DFT results

At the r2SCAN level, Nb3Rh2Pd (P4/mmm) shows an unscreened plasma frequency of 6.17 eV, a Fermi velocity v_F (rms) of 5.42 ×10⁵ m/s, a figure of merit ρ_0λ of 7.55 ×10⁻¹⁶ Ω m², a minimum plasma frequency of 5.06 eV, a Drude plasma energy (maximum over directions) of 6.65 eV and a ρ × λ (best axis) of 6.55 ×10⁻¹⁶ Ω m².

At the r2SCAN level, Ti2V2Co (I4/mmm) shows an unscreened plasma frequency of 3.99 eV, a Fermi velocity v_F (rms) of 2.80 ×10⁵ m/s, a figure of merit ρ_0λ of 9.18 ×10⁻¹⁶ Ω m², a minimum plasma frequency of 1.88 eV, a Drude plasma energy (maximum over directions) of 4.70 eV and a ρ × λ (best axis) of 6.61 ×10⁻¹⁶ Ω m².

According to r2SCAN, MgCoIrSn (F-43m) has an unscreened plasma frequency of 3.47 eV, a Fermi velocity v_F (rms) of 5.59 ×10⁵ m/s and a figure of merit ρ_0λ of 24.2 ×10⁻¹⁶ Ω m².

At the r2SCAN level, Nb3GeC2 (P63/mmc) shows an unscreened plasma frequency of 4.49 eV, a Fermi velocity v_F (rms) of 4.71 ×10⁵ m/s, a figure of merit ρ_0λ of 12.6 ×10⁻¹⁶ Ω m², a minimum plasma frequency of 4.09 eV, a Drude plasma energy (maximum over directions) of 4.68 eV and a ρ × λ (best axis) of 11.5 ×10⁻¹⁶ Ω m².

At the r²SCAN+U level, Ba2SrCu3O6 (P4/mmm) shows an unscreened plasma frequency of 1.95 eV, a Fermi velocity v_F (rms) of 2.39 ×10⁵ m/s, a figure of merit ρ_0λ of 35.6 ×10⁻¹⁶ Ω m², a minimum plasma frequency of 0.11 eV, a Drude plasma energy (maximum over directions) of 2.38 eV and a ρ × λ (best axis) of 23.8 ×10⁻¹⁶ Ω m².

According to r2SCAN, V5Zn2Ga2 (C2/m) has an unscreened plasma frequency of 2.07 eV, a Fermi velocity v_F (rms) of 1.92 ×10⁵ m/s, a figure of merit ρ_0λ of 24.3 ×10⁻¹⁶ Ω m², a minimum plasma frequency of 1.34 eV, a Drude plasma energy (maximum over directions) of 2.74 eV and a ρ × λ (best axis) of 14.7 ×10⁻¹⁶ Ω m².

At the r2SCAN level, Ba2AgZn3In4 (P-4m2) shows an unscreened plasma frequency of 4.64 eV, a Fermi velocity v_F (rms) of 6.73 ×10⁵ m/s, a figure of merit ρ_0λ of 16.2 ×10⁻¹⁶ Ω m², a minimum plasma frequency of 4.00 eV, a Drude plasma energy (maximum over directions) of 4.93 eV and a ρ × λ (best axis) of 14.0 ×10⁻¹⁶ Ω m².

At the r²SCAN+rVV10 level, BiGe5Te4 (I4/mmm) shows an unscreened plasma frequency of 3.72 eV, a Fermi velocity v_F (rms) of 7.38 ×10⁵ m/s, a figure of merit ρ_0λ of 29.9 ×10⁻¹⁶ Ω m², a minimum plasma frequency of 3.09 eV, a Drude plasma energy (maximum over directions) of 4.00 eV and a ρ × λ (best axis) of 28.7 ×10⁻¹⁶ Ω m².

At the r2SCAN level, Ba2Mg15Al2 (R-3m) shows an unscreened plasma frequency of 2.90 eV, a Fermi velocity v_F (rms) of 4.96 ×10⁵ m/s, a figure of merit ρ_0λ of 31.6 ×10⁻¹⁶ Ω m², a minimum plasma frequency of 2.69 eV, a Drude plasma energy (maximum over directions) of 3.28 eV and a ρ × λ (best axis) of 25.5 ×10⁻¹⁶ Ω m².

According to r2SCAN, Rb3Ag2PdF9 (P-3m1) has an unscreened plasma frequency of 1.68 eV, a Fermi velocity v_F (rms) of 3.43 ×10⁵ m/s, a figure of merit ρ_0λ of 62.6 ×10⁻¹⁶ Ω m², a minimum plasma frequency of 1.66 eV, a Drude plasma energy (maximum over directions) of 1.73 eV and a ρ × λ (best axis) of 62.3 ×10⁻¹⁶ Ω m².

At the r2SCAN level, SrPt2Al2 (I4/mmm) shows an unscreened plasma frequency of 5.76 eV, a Fermi velocity v_F (rms) of 7.81 ×10⁵ m/s, a figure of merit ρ_0λ of 12.0 ×10⁻¹⁶ Ω m², a minimum plasma frequency of 4.11 eV, a Drude plasma energy (maximum over directions) of 6.43 eV and a ρ × λ (best axis) of 9.42 ×10⁻¹⁶ Ω m².

According to r2SCAN, Y4IrPd2 (R-3m) has an unscreened plasma frequency of 3.60 eV, a Fermi velocity v_F (rms) of 5.51 ×10⁵ m/s, a figure of merit ρ_0λ of 21.7 ×10⁻¹⁶ Ω m², a minimum plasma frequency of 3.29 eV, a Drude plasma energy (maximum over directions) of 3.75 eV and a ρ × λ (best axis) of 20.2 ×10⁻¹⁶ Ω m².